Computed values

LAK predicts that a two-dimensional crystal of ZrHf$_{4}$Se$_{10}$ in C2/m (1 layer) has a CBM depth below vacuum of 4.88 eV.

HSE06@PBE predicts that $\mathrm{S_{i}}^{×}$ in Ga$_{2}$SeS in P$\bar{3}$m1 (32-atom cell) has a calculated widest band gap in the vicinity of the Fermi level of 1.769 eV and a calculated energy gap between occupied and unoccupied states of 1.769 eV.

PBE+D3(BJ) gives an ultrathin sheet of t-BaSnF4 (1-layer-thick film) a formation energy from the elements of -3.11 eV atom⁻¹.

GGA-PBEsol predicts that $\mathrm{Zr_{Sn}}^{×}$ in SnZr$_{3}$ in Fm$\bar{3}$m (32-atom cell) has a density of states within about 0.4 eV of the Fermi energy of 1.278 states/eV per atom.

MACE-MPA-0 (machine-learned potential) predicts that $\mathrm{In_{Cu}}$ in SnCuO$_{2}$ in P4mm (1 in 8) (remark: doubtful: it includes the strain energy of another functional's geometry) has a substitution energy of -1.69 eV.

HSE06 hybrid DFT predicts that the (11$\bar{2}$0) surface plane of GaInPAs in R3m (6.2 Å film) has a CBM depth below vacuum of 4.44 eV.

GGA-PBEsol gives the (001) surface plane of rock salt TiN in Fm$\bar{3}$m (19.1 Å film) a density of states within about 0.2 eV of the Fermi energy of 0.413 states/eV per atom.

LAK gives In substituting for Ge in LaAl2Ge2 in P-3m1 (1 in 12) (remark: doubtful: it includes the strain energy of another functional's geometry) a substitution energy of 0.83 eV.

GGA-PBE gives Sb substituting for Ta (site 4 of 4) in Ta2NbN3 in P3 (25% Sb) a density of states within about 0.4 eV of the Fermi energy of 0.297 states/eV per atom.

GGA-PBEsol gives $\mathrm{Zn_{Fe}}$ in L21 AlFe$_{2}$V (1 in 16) a substitution energy of 1.40 eV.

GGA-PBE gives the (100) surface plane of NbTa$_{5}$ in P2/m (5.7 Å film) (remark: doubtful: it includes the strain energy of another functional's geometry) a surface energy σ of 2.87 J/m^2.

GFN1-xTB (tight binding) predicts that Ga6BiPO14 in R3m has an elastic modulus C$_{44}$ of 22.79 GPa, a highest Γ-point phonon frequency of the simulation cell of 952.4 1/cm, an isotropic Poisson ratio (VRH) of 0.340, an isotropic aggregate V$_{P}$ of 5.001 km s⁻¹, an isotropic aggregate V$_{S}$ of 2.464 km s⁻¹ and a θ$_{D}$ from the mean sound velocity of 354.9 K.